Simulation summary

[DFT-r2SCAN] GeInSbTe4 (R3m, rhombohedral) (remark: doubtful: it includes the strain energy of another functional's geometry): energy of formation = -0.03 eV/atom
[CHGNet 0.3.0 (machine-learned potential)] Ga2AlP2Sb (Imm2), -2.25% biaxial strain in the (001) plane: energy relative to the unstrained cell = 3.948 meV/atom, mean in-plane stress, positive in tension = -1.232 GPa
[rigid-ion Morse (force field)] BaSrZr2O6 (P4/mmm, tetragonal), -3% (001) biaxial strain: volume = 13.9 Å³/atom
[DFT-PBEsol] CaZnO2 (P-4m2, tetragonal), -1.5% (001) biaxial strain: strain normal to the (001) plane = 4.875 %
[DFT-PBEsol] SnSi2 (P6/mmm, hexagonal): density = 4.956 g/cm³, mean distance to the nearest neighbour = 2.638 Å, lattice constant a = 4.174 Å, lattice constant c = 3.883 Å, shortest distance from Sn to another atom = 3.095 Å
[DFT-r2SCAN] Sr3Hf2SnO9 (P4/mmm, tetragonal): hole mass (harmonic mean over directions) = 1.366 m_e
[HSE06@PBE] Ga2AlP3 (Cc, monoclinic): calculated smallest direct gap = 2.714 eV
[DFT-PBEsol] CsCl-type LaZn (Pm-3m, cubic), -3% (111) biaxial strain: lowest optical phonon at the zone centre (negative if imaginary) = 114.5 cm⁻¹
[DFT-PBEsol] HfWO5 (I4mm, tetragonal) (remark: doubtful): hole mass (harmonic mean over directions) = 1.547 m_e
[DFT-PBE] Ru3Ni5Ge2Si2 (P3m1) (remark: doubtful: it includes the strain energy of another functional's geometry): energy of formation = -0.28 eV/atom
[DFT (LDA)] Hf2ZrTiO8 (P-4m2), +1.6% biaxial strain in the (001) plane (remark: without LO-TO splitting): top optical phonon = 668 cm-1
[DFT (LDA)] CsPbF3 (Pm-3m, cubic), lattice fixed to that of CsCaF3: mean electron mass = 0.31 m_e
[DFT-PBE] ordered Cd1.5Zn1.5P2 (P-43m, cubic): energy of formation = 0.08 eV/atom
[LAK] HfWN2 (P-6m2, hexagonal), +1.5% (0001) biaxial strain: density of states within about 0.2 eV of the Fermi level = 0.249 states/eV per atom, mean Fermi velocity = 2.676 10⁵ m/s
[MS2] TiBr3, 2D form, biaxially strained in plane by -0.75% (remark: doubtful: the run may have ended in a false, metastable or unconverged electronic or spin state): largest spin moment on one atom = 0.899 μB
[GW (G0W0@LDA)] zinc-blende ZnS (F-43m, cubic), strained +3% in shear between [110] and [001]: calculated smallest direct gap = 3.297 eV; vs expt.: unstrained ZnS (β, F-43m): band gap 3.6 eV (0 K)